Simulation summary

[r²SCAN] MgPtAu2O4(001) surface (P2/m), terminated by 2 O, with MgPt beneath, from the bulk band edges: electron affinity χ = 7.3 eV
[r²SCAN] cobalt antimony sulfide(210) surface (P213), Co-terminated, with Sb2S2 beneath, from the bulk band edges: electron affinity χ = 4.3 eV
[HSE06] SnN2Se2(001) surface (C2/m), N-terminated, with N beneath, from the bulk band edges: electron affinity χ = 5.0 eV
[HSE06] Zn2SnGeN4 (Pmn21), (110) surface, ending in Sn over N, from the bulk band edges: electron affinity χ = 3.6 eV
[HSE06] Cu3PSe3S (Cm), (001) surface, ending in half a plane of Cu over Se, from the bulk band edges: electron affinity χ = 4.0 eV
[r²SCAN+U] La2CoFeO6 (R-3), (10-11) surface, ending in half a plane of LaO over O and Co, from the bulk band edges: electron affinity χ = 3.1 eV
[HSE06] Ag2ScGaSe4 (I-4), (110) surface, ending in Se over AgSc, from the bulk band edges: electron affinity χ = 4.8 eV
[HSE06] SrV2O(PO4)2 (Pnma), (001) surface, ending in O over O and VO2P, from the bulk band edges: electron affinity χ = 4.5 eV